Calculated properties

- rhombohedral P2 Se6 Zr1 (R3): r2SCAN+rVV10 and r2SCAN max. longitudinal piezo coefficient e 0.09 C m⁻², maximum longitudinal piezoelectric strain constant 2.9 pC/N, maximum shear piezoelectric response d<sub>shear</sub> 5.8 pC/N, magnitude of the hydrostatic piezoelectric strain constant 0.3 pC/N, effective g<sub>33</sub> along the optimum direction 26.9 mV m/N, highest electromechanical coupling constant K² (thickness mode) 0.2 %
- tetragonal Hf<sub>3</sub>Pd<sub>4</sub>Sb<sub>4</sub> (hafnium palladium antimonide) (I-42m): r²SCAN max. longitudinal piezo coefficient e 0.16 C m⁻², maximum longitudinal piezoelectric strain constant 1.4 pC/N, maximum shear piezoelectric response d<sub>shear</sub> 2.5 pC/N, magnitude of the hydrostatic piezoelectric strain constant 0.0 pC/N, effective g<sub>33</sub> along the optimum direction 8.3 mV m/N, highest electromechanical coupling constant K² (thickness mode) 0.1 %
- orthorhombic IrF<sub>4</sub> (iridium fluoride) (Fdd2): r2SCAN and HSE06 max. longitudinal piezo coefficient e 0.34 C m⁻², maximum longitudinal piezoelectric strain constant 10.4 pC/N, maximum shear piezoelectric response d<sub>shear</sub> 8.5 pC/N, magnitude of the hydrostatic piezoelectric strain constant 9.5 pC/N, effective g<sub>33</sub> along the optimum direction 297 mV m/N, highest electromechanical coupling constant K² (thickness mode) 9.4 %
- trigonal K<sub>3</sub>V<sub>5</sub>O<sub>14</sub> (potassium vanadium oxide) (P31m): r²SCAN max. longitudinal piezo coefficient e 0.68 C m⁻², maximum longitudinal piezoelectric strain constant 22.1 pC/N, maximum shear piezoelectric response d<sub>shear</sub> 43.2 pC/N, magnitude of the hydrostatic piezoelectric strain constant 16.3 pC/N, effective g<sub>33</sub> along the optimum direction 326 mV m/N, highest electromechanical coupling constant K² (thickness mode) 12.9 %
- hexagonal Al1 I3 O9 (P6<sub>3</sub>): r²SCAN max. longitudinal piezo coefficient e 1.46 C m⁻², maximum longitudinal piezoelectric strain constant 35.9 pC/N, maximum shear piezoelectric response d<sub>shear</sub> 35.0 pC/N, magnitude of the hydrostatic piezoelectric strain constant 32.1 pC/N, effective g<sub>33</sub> along the optimum direction 359 mV m/N, highest electromechanical coupling constant K² (thickness mode) 41.8 %
- orthorhombic Bi<sub>6</sub>Cr<sub>2</sub>O<sub>15</sub> (bismuth chromium oxide) (Ccc2): r²SCAN max. longitudinal piezo coefficient e 1.53 C m⁻², effective g<sub>33</sub> along the optimum direction 121 mV m/N
- tetragonal Zr<sub>2</sub>Ni<sub>2</sub>InSb (zirconium nickel indium antimonide) (I-42d): r²SCAN max. longitudinal piezo coefficient e 0.10 C m⁻², maximum longitudinal piezoelectric strain constant 0.7 pC/N, maximum shear piezoelectric response d<sub>shear</sub> 1.3 pC/N, magnitude of the hydrostatic piezoelectric strain constant 0.0 pC/N, effective g<sub>33</sub> along the optimum direction 3.0 mV m/N, highest electromechanical coupling constant K² (thickness mode) 0.0 %
- tetragonal SrS<sub>3</sub> (strontium sulfide) (P-42<sub>1</sub>m): r²SCAN max. longitudinal piezo coefficient e 0.46 C m⁻², maximum longitudinal piezoelectric strain constant 8.4 pC/N, maximum shear piezoelectric response d<sub>shear</sub> 17.1 pC/N, magnitude of the hydrostatic piezoelectric strain constant 0.0 pC/N, effective g<sub>33</sub> along the optimum direction 69.1 mV m/N, highest electromechanical coupling constant K² (thickness mode) 2.2 %